PtZnGa [P-62m] by PET-OMat-S (machine-learned potential) => elastic constant C44 47.74 GPa, Poisson's ratio (Hill average) 0.381, longitudinal speed of sound in a polycrystal 3.707 km/s, transverse speed of sound in a polycrystal 1.623 km/s, elastic Debye temperature 217.8 K
Sc2HfTaO [P4/mmm] by CHGNet 0.3.0 (machine-learned potential) => elastic constant C44 33.73 GPa, Poisson's ratio (Hill average) 0.355, longitudinal speed of sound in a polycrystal 3.703 km/s, transverse speed of sound in a polycrystal 1.757 km/s, elastic Debye temperature 225.2 K
layered hexagonal MgMoN2, at 12 GPa by PET-OMAD-S (machine-learned potential) => elastic constant C44 214.9 GPa, Poisson's ratio (Hill average) 0.207, longitudinal speed of sound in a polycrystal 9.482 km/s, transverse speed of sound in a polycrystal 5.766 km/s, elastic Debye temperature 906.3 K
cubic HfPdGe [No. 216] by DFT (LDA) => elastic constant C44 83.14 GPa, Poisson's ratio (Hill average) 0.327, longitudinal speed of sound in a polycrystal 4.739 km/s, transverse speed of sound in a polycrystal 2.402 km/s, elastic Debye temperature 305.1 K